Computed values

At the PET-MAD-S 1.6+D3(BJ) (machine-learned potential) level, Al$_{4}$P$_{2}$AsSb (Pmm2) shows a V/N of 23 Å^3/atom.